First-principles data

GeS<sub>2</sub> (No. 142), (100)-oriented surface
functional: r²SCAN
surface formation energy: 0.50 J/m^2

OsInGa<sub>2</sub> (No. 136), (001)-oriented surface
functional: r2SCAN+rVV10
surface formation energy: 1.55 J/m^2

ZnGeN<sub>2</sub> (No. 29), (100)-oriented surface
functional: r²SCAN
surface formation energy: 2.08 J/m^2

Hf2W3Ru (R-3m), (11-23) surface
functional: r²SCAN
surface formation energy: 3.02 J/m^2

Si<sub>2</sub>O<sub>3</sub>Te (No. 4), (11-1)-oriented surface
functional: r2SCAN+rVV10
remark: may be polar
surface formation energy: 1.17 J/m^2

CrAlSb<sub>2</sub> (No. 44), (110)-oriented surface
functional: r2SCAN+rVV10
surface formation energy: 0.99 J/m^2

RbGa<sub>3</sub>O<sub>5</sub> (No. 19), (011)-oriented surface
functional: r²SCAN
surface formation energy: 0.82 J/m^2

TaNb<sub>4</sub>S<sub>4</sub> (No. 87), (310)-oriented surface
functional: r²SCAN
surface formation energy: 1.04 J/m^2

In<sub>4</sub>Sn<sub>3</sub>Ta<sub>3</sub>S<sub>20</sub> (No. 1), (021)-oriented surface
functional: r²SCAN
remark: perhaps lowered by a distortion
surface formation energy: 0.13 J/m^2

Ti2Ge3Si (Pmma), (102) surface
functional: r²SCAN
surface formation energy: 1.25 J/m^2

PbZrO4 (P2/c), (010) surface
functional: r²SCAN
surface formation energy: 1.00 J/m^2

CuHgPS<sub>4</sub> (No. 33), (010)-oriented surface
functional: r²SCAN
surface formation energy: 0.17 J/m^2

Ti3Re2In2 (I4/mmm), (001) surface
functional: r²SCAN
surface formation energy: 0.30 J/m^2

YAgZnAs<sub>2</sub> (No. 156), (01-12)-oriented surface
functional: r²SCAN
surface formation energy: 0.61 J/m^2

Y<sub>3</sub>Cu<sub>4</sub>Si<sub>4</sub> (No. 59), (001)-oriented surface
functional: r²SCAN
surface formation energy: 0.84 J/m^2

CoAsS (No. 198), (111)-oriented surface, without spin polarization
functional: r2SCAN+rVV10
remark: may be polar
surface formation energy: 1.89 J/m^2

Nd7VO4Se8 (Pbam), (100) surface
functional: r²SCAN
surface formation energy: 0.73 J/m^2

CuTcO4 (P3121), (01-11) surface
functional: r2SCAN+U+rVV10
surface formation energy: 0.31 J/m^2

Sr<sub>3</sub>ZrO<sub>5</sub> (No. 127), (110)-oriented surface
functional: r2SCAN+rVV10
surface formation energy: 1.12 J/m^2

AgHF<sub>2</sub> (No. 205), (210)-oriented surface
functional: r²SCAN
surface formation energy: 0.25 J/m^2

SrAl<sub>3</sub> (No. 63), (100)-oriented surface
functional: r²SCAN
surface formation energy: 0.85 J/m^2

HfAs<sub>2</sub>O<sub>5</sub> (No. 60), (001)-oriented surface
functional: r²SCAN
surface formation energy: 0.43 J/m^2

Ga<sub>2</sub>SiS<sub>2</sub> (No. 164), (01-19)-oriented surface
functional: r2SCAN+D4
remark: may be polar
surface formation energy: 0.87 J/m^2

In2Si2O7 (C2/m), (110) surface
functional: r²SCAN
surface formation energy: 1.00 J/m^2